First-principles data

beta-Si$_3$N$_4$; LAK (remark: doubtful: it includes the strain energy of another functional's geometry); energy relative to the I-43d structure: -115.0 meV/atom